amorphous In-Ga oxide (In:Ga = 1:1), O atom (bonded to 2 In and 1 Ga; 3.95 Å from the defect) at an O vacancy holding one H (charge +1; as H on metal; the missing O was bonded to 4 In; nearest metals In at 2.2 Å, In at 2.3 Å, In at 2.4 Å, In at 2.5 Å and In at 3.7 Å) by DFT (r2SCAN) (remark: such values missed their lab check; a learned potential made the glass) → quadrupole coupling C_Q of ¹⁷O 5.52 MHz, field-gradient asymmetry η 0.46